Calculated properties

We ran LAK on r²SCAN geometries on heavily sulfur-doped AlSb (F-43m, 1.1×10²¹ dopant atoms/cm³ on 6.25% of the antimony sites) (ordered doping with neutral centers, lattice parameters constrained to undoped r2SCAN+rVV10 values, excluding spin-orbit coupling) (remark: not checked against measurements) and found that its calculated band gap of the undoped host is 1.645 eV.